r²SCAN+rVV10 gives trigonal BaSb₂O₆(10-11) on a cubic CdTe(110) substrate a work of separation of 0.364 J/m², a shortest distance across of 2.24 Å and an interface dipole of 0.103 eV.

r²SCAN+rVV10 with HSE06 band edges gives cubic MgO(100) contacted by cubic YPt₃(111), lattice match 2 (remark: this method failed a lab check: a barrier's change between two metals on one substrate) an electron barrier of 3.46 eV and a hole barrier of 3.23 eV.

r²SCAN+rVV10 predicts that Fm-3m Co2MnGe(111) on P63/mmc Dy(0001) has a work of separation of 4.15 J/m², a shortest distance across of 2.43 Å and a contact potential of 0.915 eV.

r²SCAN+rVV10 with HSE06 band edges gives orthorhombic InPO₄(010) contacted by hexagonal Ru(0001) (remark: this method failed a lab check: a barrier's change between two metals on one substrate) an electron barrier of 1.65 eV and a hole barrier of 2.87 eV.

r²SCAN+rVV10 predicts that Pm-3m TmAu(110) on P42/mnm SnO2(110) has a shortest distance across of 2.15 Å and an interface dipole of -2.17 eV.

HSE06 with spin–orbit coupling predicts that Ge/Si on Si₀.₇₁₈₇₅Ge₀.₂₈₁₂₅(001) has an electron barrier from the first layer into the second of -0.568 eV, a hole barrier from the first layer into the second of 0.907 eV, a calculated first layer's gap of 0.600 eV and a calculated second layer's gap of 0.940 eV. In the lab, the interface of Si with Ge shows a conduction band offset of 0.23 eV (in size, 298 K, n-Ge on p-Si heterojunction, capacitance-voltage) and a valence band offset of 0.4 eV (Ge's edge is the higher, (111) face, thin Si overlayer on (111) Ge, probably not pseudomorphic, photoemission spectroscopy).

r²SCAN+rVV10 gives monoclinic HfO₂(11-1) on a monoclinic La₂SiO₅(010) substrate a work of separation of 1.11 J/m², a shortest distance across of 2.09 Å and an interface dipole of 1.42 eV.

r²SCAN+rVV10 with HSE06 band edges gives 4H SiC(0001)A on P-3m1 HfS2(0001) a valence offset (film less substrate) of -1.29 eV and a conduction offset (film less substrate) of 0.00347 eV.

r²SCAN+rVV10 predicts that cubic NaCl(110) on a rhombohedral Ga₂O₃(01-12) substrate has a work of separation of 0.665 J/m², a shortest distance across of 2.16 Å and an interface dipole of -0.991 eV.

r²SCAN+rVV10 with HSE06 band edges gives Im-3m Cr(100) on Fm-3m SrS(100) (remark: this method failed a lab check: a barrier's change between two metals on one substrate) an electron barrier of 0.531 eV and a hole barrier of 2.89 eV.

r²SCAN+rVV10 with HSE06 band edges gives cubic MgS(100) contacted by cubic Yb(100) (remark: this method failed a lab check: a barrier's change between two metals on one substrate) an electron barrier of 0.671 eV and a hole barrier of 3.16 eV.

r²SCAN+rVV10 predicts that tetragonal Ta₂W₂Re in I4/mmm (partner: MgO(001)) has a work of adhesion to MgO(001) by r2SCAN+rVV10 of 2.43 J/m².

r²SCAN+rVV10 gives cubic CsCl(110) on an orthorhombic PbZrO₃(001) substrate a work of separation of 0.462 J/m², a shortest distance across of 2.84 Å and an interface dipole of -1.03 eV.

r²SCAN+rVV10 gives cubic Cu(110) on a rhombohedral TlBiS₂(0001) substrate (remark: this method failed a lab check: work of separation) a work of separation of 0.632 J/m².

r²SCAN+rVV10 with HSE06 band edges gives Ta(110) on top of HfO₂(101) (tetragonal zirconia type) an electron barrier of 2.00 eV.

r²SCAN+rVV10 gives Pcca BiGaO3(001) on P42/nmc ZrO2(100) a work of separation of 1.28 J/m², a shortest distance across of 2.09 Å and an interface dipole of 0.495 eV.